Computed values

| Compound | Space group | Method | Reflectivity at 450 nm [%] | Reflectivity at 550 nm [%] | Reflectivity at 633 nm [%] | Reflectivity at 650 nm [%] |
|---|---|---|---|---|---|---|
| Mg5AgAu6 | Immm, orthorhombic | r2SCAN | 85 | 85 | 84 | 83 |
| NiZn4 | I4/m, tetragonal | r2SCAN | 62 | 64 | 64 | 64 |
| Ca4PtZn3 | Pmm2, orthorhombic | r2SCAN | 55 | 60 | 66 | 68 |
| Ag5SbO4 | C2/m | r2SCAN | 24 | 23 | 23 | 23 |